First-principles data

AsP3Te6 in Pm was studied in rSCAN (remark: doubtful: it includes the strain energy of another functional's geometry), where its enthalpy of mixing ΔH_mix from the R-3m end members As2Te3 and P2Te3 equals -11.63 meV atom⁻¹.